formula, system, theory, remark, mean internuclear distance r of the bonds taking part in the stretch [Å]
α-cristobalite SiO2(101) slab bearing 4.9 NH2 per square nanometer of surface, "band of the symmetric N-H stretch of weakly hydrogen-bonded NH2 bonded to Si (2 modes per cell) at the reacting site after the step N-H* + HfCl4 → N-HfCl3* + HCl, 1.6 nm² cell", HSE06-D3(BJ), one of several forms of this termination; the product may have lower forms, 1.012